Simulation summary

We ran rev-vdW-DF2 on hexagonal AcCl3 [P63/m, no. 176] and found that its electron effective mass is 0.90 m_e.
When orthorhombic Sn2CO6 [C222, no. 21] is calculated with PBE, the electron effective mass is 0.40 m_e.
We ran PBEsol on a sheet of GeSnS2Se2 (remark: doubtful) and found that its electron effective mass is 0.34 m_e.
When trigonal SnZn5S6 [P3m1, no. 156] is calculated with LDA (VWN), the electron effective mass is 0.88 m_e.
We ran PBE on tetragonal SrTi2SnO6 [P4/mmm, no. 123] and found that its electron effective mass is 0.60 m_e.
When SnGe3Se3Te [Pm] (+1.8% shear strain between [100] and [010]) is calculated with PBE (remark: doubtful: the gap is so narrow that the bands may be inverted), the electron effective mass is 0.27 m_e.
When Na2SnCSiO7 [P21/m] is calculated with r2SCAN, the electron effective mass is 0.59 m_e.
We ran WC on trigonal Cd5HgS6 [P3m1, no. 156] and found that its electron effective mass is 0.08 m_e.
When orthorhombic AlTaO4 [Cmc21, no. 36] is calculated with PBEsol (remark: doubtful), the electron effective mass is 2.07 m_e.
When cubic KBH4 [F-43m, no. 216] is calculated with r2SCAN, the electron effective mass is 0.65 m_e.
When La3ScO6 [Cm] (on the lattice of La3YO6) is calculated with PBEsol, the electron effective mass is 1.72 m_e.
When trigonal GeSiP2 [P3m1, no. 156] (P = 0.5 GPa) is calculated with rVV10, the electron effective mass is 0.35 m_e.